{"compound": "diffusion of the W vacancy along the (112)[1-10] symmetric tilt grain boundary in C11b WSi2", "method": "RPBE", "remark": "not checked against measurements", "defect segregation energy, E_seg, from the WSi₂ bulk to the boundary (negative for attraction) [eV]": -0.74}